Simulation summary

At the PET-MAD (a learned potential) level, an O adlayer on a monolayer Ru film atop Ir on Re(0001) under an imposed strain of -1% shows an adsorption energy of oxygen at a coverage of 1/4 ML of -3.85 eV, an adsorption energy of oxygen on increasing the coverage from 1/4 to 1/2 ML of -3.56 eV, a ΔE_ads(O, 1/2 → 1 ML) of -2.57 eV and a perpendicular O vibrational frequency at 1/4 ML of 519 1/cm.
According to r2SCAN (our DFT code), O* on Pt(111) has an adsorption energy of oxygen at a coverage of 1/4 ML of -1.36 eV, an adsorption energy of oxygen on increasing the coverage from 1/4 to 1/2 ML of -0.753 eV, a ΔE_ads(O, 1/2 → 1 ML) of 0.381 eV, a change in surface work function upon adsorption of 1/4 ML of 0.15 eV and a perpendicular O vibrational frequency at 1/4 ML of 464 1/cm.
At the PET-MAD (a learned potential) level, the O-covered Mo–Pt–Mo(110) surface shows an adsorption energy of oxygen at a coverage of 1/4 ML of -5.49 eV, an adsorption energy of oxygen on increasing the coverage from 1/4 to 1/2 ML of -5.14 eV, a ΔE_ads(O, 1/2 → 1 ML) of -4.43 eV and a perpendicular O vibrational frequency at 1/4 ML of 460 1/cm.
At the BEEF-vdW (Quantum ESPRESSO, free layers: 2, layers: 4) level, O-covered Sc(0001) under a strain of -4% shows an adsorption energy of oxygen at a coverage of 1/4 ML of -6.09 eV, a change in surface work function upon adsorption of 1/4 ML of 0.14 eV and a perpendicular O vibrational frequency at 1/4 ML of 344 1/cm.
At the the mean of r2SCAN and BEEF-vdW level, an O adlayer on a monolayer Os film atop Ir on Pd(111) under an imposed strain of +8% shows an adsorption energy of oxygen at a coverage of 1/4 ML of -3.67 eV, an adsorption energy of oxygen on increasing the coverage from 1/4 to 1/2 ML of -2.76 eV, a ΔE_ads(O, 1/2 → 1 ML) of -1.28 eV, a change in surface work function upon adsorption of 1/4 ML of 0.15 eV, a perpendicular O vibrational frequency at 1/4 ML of 362 1/cm and an energy to exchange the top two layers with adsorbed oxygen of 0.18 eV atom⁻¹.
According to r2SCAN (VASP, four layers), an O adlayer on a monolayer Re film atop Ir on Pd(111) under an imposed strain of -4% has an adsorption energy of oxygen at a coverage of 1/4 ML of -3.22 eV, an adsorption energy of oxygen on increasing the coverage from 1/4 to 1/2 ML of -3.16 eV, a ΔE_ads(O, 1/2 → 1 ML) of -2.89 eV, a change in surface work function upon adsorption of 1/4 ML of 0.02 eV and a perpendicular O vibrational frequency at 1/4 ML of 573 1/cm.
According to PET-MAD (a learned potential), O-covered Mg(0001) under a strain of +0.8% has an adsorption energy of oxygen at a coverage of 1/4 ML of -5.62 eV, an adsorption energy of oxygen on increasing the coverage from 1/4 to 1/2 ML of -5.87 eV, a ΔE_ads(O, 1/2 → 1 ML) of -5.95 eV and a perpendicular O vibrational frequency at 1/4 ML of 273 1/cm.
According to HSE06 (VASP), an O adlayer on a monolayer Mo film atop Rh on Ir(111) under an imposed strain of +0.8% has an adsorption energy of oxygen at a coverage of 1/4 ML of -4.38 eV and a change in surface work function upon adsorption of 1/4 ML of -0.39 eV.
At the PET-MAD (a learned potential) level, O/Re(1 ML)/Pt(111) (ε = -2%) shows an adsorption energy of oxygen at a coverage of 1/4 ML of -4.38 eV, an adsorption energy of oxygen on increasing the coverage from 1/4 to 1/2 ML of -4.16 eV, a ΔE_ads(O, 1/2 → 1 ML) of -3.78 eV and a perpendicular O vibrational frequency at 1/4 ML of 498 1/cm.
According to BEEF-vdW (VASP, free layers: 2, k points: 12, layers: 4), oxygen adsorbed on a single atomic layer of molybdenum on tungsten (110) has an adsorption energy of oxygen at a coverage of 1/4 ML of -4.14 eV, an adsorption energy of oxygen on increasing the coverage from 1/4 to 1/2 ML of -3.84 eV, a ΔE_ads(O, 1/2 → 1 ML) of -3.30 eV and a perpendicular O vibrational frequency at 1/4 ML of 468 1/cm.
According to PET-MAD (a learned potential), oxygen on a monolayer of Al on Rh(111) has an adsorption energy of oxygen at a coverage of 1/4 ML of -5.11 eV, an adsorption energy of oxygen on increasing the coverage from 1/4 to 1/2 ML of -5.57 eV, a ΔE_ads(O, 1/2 → 1 ML) of -5.99 eV and a perpendicular O vibrational frequency at 1/4 ML of 480 1/cm.
According to RPA (GPAW), oxygen on Ni(111) at -2.5% strain has an adsorption energy of oxygen at a coverage of 1/4 ML of -1.75 eV.